Calculated properties

crystal; system; theory; remark; log10 of the pseudo-first-order rate constant in s⁻¹ per free site, from the gas at 1 Torr and 25 °C; log10 of the pseudo-first-order rate constant in s⁻¹ per free site, from the gas at 1 Torr and 250 °C; log10 of the pseudo-first-order rate constant in s⁻¹ per free site, from the gas at 1 Torr and 600 °C; log10 of the unimolecular rate constant in s⁻¹ at 25 °C, adsorbed state to transition state; log10 of the unimolecular rate constant in s⁻¹ at 250 °C, adsorbed state to transition state
H-terminated Si(111) with one H per top-layer Si atom; etch step (*Si)GeI3 + HCl(g) → *SiH + GeI3Cl(g) (HCl breaking the last Ge-Si back bond), surface unit cell of 1.15 nm²; transition-state theory on r²SCAN+rVV10; "this method missed its lab check on barriers; a lower path may exist"; -33.4; -17.8; -9.3; -27.9; -10.8